* Hf3Si (hafnium silicide) in I4/mmm, no. 139, (100) facet, 6.2 Å thin film: r2SCAN meta-GGA mean distance to the nearest neighbour 2.890 Å, distance between the film's outermost nuclei 4.232 Å, shortest distance between two atoms 2.809 Å
* CoTe (cobalt telluride) in P4/nmm, no. 129, Au_Co defect, 1-in-16 replacement: PET-OMat-S (machine-learned potential) (remark: doubtful: it includes the strain energy of another functional's geometry) substitution energy 0.88 eV
* Zr3VS8 (zirconium vanadium sulfide) in R-3m, no. 166, 2D sheet, 1L nanosheet: PBEsol+SOC work function 5.94 eV
* HfTiAuCu in P4mm, Co substituting for Cu, 12.5% Co: DFT (PBEsol) density of states within about 0.4 eV of the Fermi level 0.625 states/eV per atom
* Ra2YMoO6 (radium yttrium molybdenum oxide) in Fm-3m, no. 225, (110) facet, 6.0 Å thin film: DFT (PBEsol) density of states within about 0.2 eV of the Fermi level 0.575 states/eV per atom
* 1T-TiTe2 in P-3m1, no. 164, Co_Ti defect, 1-in-9 replacement: DFT (PBEsol) density of states within about 0.4 eV of the Fermi level 0.563 states/eV per atom
* intermetallic TaPtCuZn in F-43m, no. 216, (110) facet, 17.4 Å thin film: HSE06 hybrid DFT (remark: doubtful: it includes the strain energy of another functional's geometry) surface energy 2.16 J/m²
* BaCu2Sb2Se6 in P-1, no. 2, (010) facet, 13.6 Å thin film: DFT-LDA ionization potential 5.25 eV
* MgLaNO in Pca21, no. 29: SevenNet-l3i5 (machine-learned potential) energy of formation -2.00 eV per atom
* V2Ni8AlGa in P-1: r2SCAN meta-GGA volume 11.2 Å³ per atom
* Nb2MoAlC2 (niobium molybdenum aluminum carbide) in P3m1, no. 156: BEEF-vdW density of states within about 0.4 eV of the Fermi level 0.489 states/eV per atom
* CaMgW2O8 (calcium magnesium tungsten oxide) in I-4, no. 82: r2SCAN meta-GGA (remark: doubtful: the cell and its end members may not have kept one structure) energy of mixing from CaWO4 and MgWO4 in the I41/a structure 21.67 meV/atom
* AgSb3 (silver antimonide) in R-3m, no. 166: r2SCAN meta-GGA calculated band gap 0.00 eV
* TiHfZrTaSe8 in Cm, no. 8: r²SCAN+D3(BJ) density of states within about 0.4 eV of the Fermi level 0.342 states/eV per atom, energy of mixing from TiHf2TaSe8 and TiZr2TaSe8 in the C2/m structure -0.249 meV/atom
* Sc2C3N6 in C2/m, no. 12, V_N^{0} defect (site 2 of 3), 33 atoms per supercell, pure elements as reference: r²SCAN+rVV10 defect formation energy 3.10 eV
* Ag4TeO4S in P213, no. 198: DFT (PBEsol) energy of formation -0.67 eV per atom
* LaMn2BSi2 in P4/mmm, no. 123, Sn_Si defect, 1-in-8 replacement: DFT-LDA density of states within about 0.4 eV of the Fermi level 0.634 states/eV per atom, spin polarisation near the Fermi level -17.49 %, net spin moment of the cell 6.503 μB, largest spin moment on one atom 0.991 μB
* Y4SbAsSe2 in P2/m, no. 10: r²SCAN+D3(BJ)-ATM+SOC density of states within about 0.4 eV of the Fermi level 0.357 states/eV per atom
* BaAl2S4 (barium aluminum sulfide) in P4/nbm, no. 125, (100) facet, 3.8 Å thin film: HSE06 hybrid DFT calculated smallest direct gap 3.977 eV [experiment: bulk BaAl2S4 (cubic, Pa-3): band gap 4.1 eV]
* intermetallic MnAgAl2 in P4/mmm, no. 123, (110) facet, 7.9 Å thin film: HSE06 hybrid DFT work function 4.54 eV
* AlBN2 in P3m1, no. 156, Ge_B defect, 1-in-9 replacement: rSCAN net spin moment of the cell 1 μB, largest spin moment on one atom 0.194 μB
* intermetallic SmAgPb in P63mc, no. 186: DFT (PBEsol) lattice constant a 4.892 Å, lattice constant c 7.371 Å, density 10.12 g/cm³, mean distance to the nearest neighbour 2.983 Å, shortest distance between two atoms 2.860 Å
* intermetallic Ta2W2Ru in I4/mmm, no. 139, Ru_Ta^{0} defect, 25-site supercell: MS2 density of states within about 0.4 eV of the Fermi level 0.645 states/eV per atom
* PuI3 in Cmcm, sheet, 2 layers: HSE06+D3(BJ) net moment 1.25 μB per atom